Computed values

amorphous ternary oxide containing gallium and zinc in a mole ratio of 2 to 1, Ga atom (bonded to 5 O; 3.62 Å from the defect) at an O vacancy with one H 2.2 Å away (charge -1; as H on metal; the missing O was bonded to 2 Ga and 1 Zn; the metals nearest to the vacant site are Ga at 1.2 Å, Zn at 1.9 Å, Ga at 2.4 Å, Ga at 2.7 Å and Zn at 3.1 Å)
functional: DFT (r2SCAN)
remark: such values missed their lab check; a learned potential made the glass; metals trap two of the electrons
⁷¹Ga C_Q: 12.0 MHz
EFG tensor asymmetry: 0.34

amorphous ternary oxide containing indium and gallium in a mole ratio of 1 to 5, Ga atom (bonded to 4 O; 3.36 Å from the defect) at an O vacancy (charge 0; the missing O was bonded to 3 Ga; nearest metals Ga at 1.4 Å, Ga at 1.8 Å, Ga at 2.2 Å, Ga at 3.4 Å and Ga at 3.4 Å)
functional: HSE06 on r²SCAN geometries
remark: such values missed their lab check; a learned potential made the glass
⁷¹Ga C_Q: 25.3 MHz

amorphous Ga2O3 (a-Ga2O3), Ga atom (bonded to 4 O; 3.55 Å from the defect) at an O vacancy (charge +2; the missing O was bonded to 3 Ga; nearest metals Ga at 1.7 Å, Ga at 2.1 Å, Ga at 2.8 Å, Ga at 3.1 Å and Ga at 3.6 Å)
functional: LAK on r²SCAN geometries
remark: such values missed their lab check; a learned potential made the glass; includes a lasting rearrangement of the glass
⁷¹Ga C_Q: 18.1 MHz

amorphous Ga-Zn oxide (Ga:Zn = 5:1), Ga atom (bonded to 4 O at 1.80 to 1.92 Å), defect-free, quenched sample 6
functional: DFT (r2SCAN)
remark: such values missed their lab check; a learned potential made the glass
⁷¹Ga C_Q: -28.4 MHz
EFG tensor asymmetry: 0.39

amorphous In-Ga-Zn oxide (In:Ga:Zn = 1:4:1), Ga atom (bonded to 6 O at 1.92 to 2.04 Å), defect-free, quenched sample 4
functional: DFT (r2SCAN)
remark: such values missed their lab check; a learned potential made the glass
⁷¹Ga C_Q: 11.5 MHz
EFG tensor asymmetry: 0.37

amorphous Ga-Zn oxide (Ga:Zn = 1:1), Ga atom (bonded to 4 O; 3.66 Å from the defect) at interstitial H (charge -1; as a hydroxyl; nearest metals Ga at 2.5 Å, Zn at 2.6 Å, Zn at 2.7 Å, Ga at 2.7 Å and Ga at 3.6 Å)
functional: DFT (r2SCAN)
remark: such values missed their lab check; a learned potential made the glass; metals trap two of the electrons; includes a lasting rearrangement of the glass
⁷¹Ga C_Q: 26.4 MHz
EFG tensor asymmetry: 0.54

amorphous In-Ga oxide (In:Ga = 1:2), Ga atom (bonded to 6 O; to 5 O without the defect; 2.35 Å from the defect) at interstitial H (charge -1; as a hydroxyl; nearest metals Ga at 2.3 Å, Ga at 2.5 Å, In at 2.5 Å, Ga at 2.9 Å and In at 3.0 Å)
functional: DFT (r2SCAN)
remark: such values missed their lab check; a learned potential made the glass; metals trap two of the electrons, and in HSE06 such forms are almost never as stable as charge +1; includes a lasting rearrangement of the glass; the sign means little, as η is near 1
⁷¹Ga C_Q: 12.1 MHz
EFG tensor asymmetry: 0.93

amorphous In-Ga-Zn-O (In:Ga:Zn = 1:2:1), Ga atom (bonded to 4 O; 2.40 Å from the defect) at an O vacancy holding two H (charge +2; as one H on metal and a hydroxyl; the missing O was bonded to 1 In, 1 Ga and 1 Zn; nearest metals Zn at 1.9 Å, Ga at 2.1 Å, In at 2.9 Å, Ga at 3.3 Å and Ga at 3.3 Å)
functional: DFT (r2SCAN)
remark: such values missed their lab check; a learned potential made the glass
⁷¹Ga C_Q: 29.0 MHz
EFG tensor asymmetry: 0.32